DFT results

At the DFT-HSE06 level, substitutional Mn on the Ta site (Mn(Ta)) in orthorhombic Ta3N5 (8f position, CN = 6 (N), average neighbour distance 2.09 Å) shows a minimum Mn–N interatomic distance in charge state +1 of 1.81 Å, an off-center displacement of Mn (charge state +1) of 0.14 Å, a minimum Mn–N interatomic distance in charge state -1 of 1.95 Å, an off-center displacement of Mn (charge state -1) of 0.09 Å, a minimum Mn–N interatomic distance in charge state -2 of 1.95 Å and an off-center displacement of Mn (charge state -2) of 0.17 Å.